Computed values

PBE0-D3(BJ) run on the gas-phase reaction GeF4(py) → GeF4 + pyridine, py: pyridine finished: Ge-N distance to the leaving ligand in the reactant = 2.116 Å, total Wiberg-Mayer bond order to the leaving ligand = 0.41, relaxed force constant of the bond that breaks = 90 N/m, Bader charge on the leaving ligand in the reactant = 0.18 e, electronic dissociation energy to unrelaxed fragments = 166 kJ/mol
B2GP-PLYP-D3(BJ)//ωB97X-D3(BJ) run on gas-phase dissociation MoMeF5 → MoMeF4 + F (remark: not checked against measurements) finished: bond dissociation energy at 0 K = 3.22 eV
ωB97M-V//ωB97X-D3(BJ) run on gaseous Ga(CF3)2⁻, anion of: bis(trifluoromethyl)gallium finished: ground-state spin multiplicity = 1
CCSD(T) with measured sublimation enthalpies and rev-vdW-DF2's formation energy of the solid run on reaction 2 Rh(CH2CHCH2)(CO)2(g) + 5 Al(CH3)3(g) → Rh2Al5(s) + 21/2 C2H2(g) + 4 CO(g) + 17 H2(g) finished: reaction enthalpy at 298 K = 22.44 eV